Calculated properties

Compound, Space group, Case, Method, Remark, N(E) within ~0.2 eV of EF [states/eV per atom]
HfTiMo2N4, C2/m, -, OFR2, -, 0.425
WFe2Al (110) surface, P4/mmm, 16.1 Å film, GGA-PBEsol, -, 0.722
Zr2NbIn, -, "(110) film, about 12 Å thick", GGA-PBEsol, -, 1.161
LuRhSn, P-62m, "(10-10) surface, 13.0 Å film", r2SCAN+SOC, doubtful, 0.616